Computed values

At the r²SCAN+rVV10 level, a neutral O interstitial in In3GaSe4 in P3m1 (32-atom cell, from the pure elements) shows a formation energy of -0.63 eV.